## orthorhombic InIr2Zr (#47)
DFT (r2SCAN) results
volume: 17.2 Å^3/atom

## tetragonal GaPtZr4 (#97)
DFT (r2SCAN) results
shear elastic modulus: 24.0 GPa
elastic modulus: 67.8 GPa
Poisson's coefficient ν: 0.41
volumetric mass density: 8.60 g/cm^3
B: 128 GPa
universal anisotropy index A^U: 4.5

## cubic CuGaMgRu (#216)
DFT (r2SCAN) results
enthalpy of formation: -0.15 eV atom⁻¹

## monoclinic nickel(II) metaphosphate (NiP2O6) (#15)
r2SCAN+U results
splitting between the top valence band and the next same-spin band: 0.00 eV